DFT results

Crystal, Symmetry, Method, Computed band-gap energy [eV]
GaAlNP, Pmn2_1, DFT-HSE06, 0.51
Na2SrPbI6, R3, DFT-HSE06, 4.18